Simulation summary

Li₂MnCl₄ in No. 65
functional: r²SCAN+rVV10
volume: 19.2 Å³/atom

Ca₅Sb₂Te₃Cl₁₀ in No. 164
functional: r²SCAN+rVV10
volume: 29.0 Å³/atom

TlWOCl₄ in No. 12
functional: r²SCAN+U+rVV10
volume: 23.3 Å³/atom

NaMgIrH₆ in No. 156
functional: r2SCAN
volume: 10.2 Å³/atom

Li₆PdBr₈ in No. 139, no spin
functional: r2SCAN
volume: 22.1 Å³/atom

Na₃TaS₄ in No. 215
functional: HSE06
volume: 41.4 Å³/atom

ZrVCrGa in No. 216
functional: r²SCAN+rVV10
volume: 16.2 Å³/atom

CaC₃ in No. 71
functional: r2SCAN
volume: 12.2 Å³/atom